Simulation summary

With SevenNet-0 (machine-learned potential), we obtain for Sr2TaNO3 (space group Cmcm) a wavenumber of the lowest-lying optical phonon at the Brillouin zone centre (negative if imaginary) of -79.14 cm⁻¹.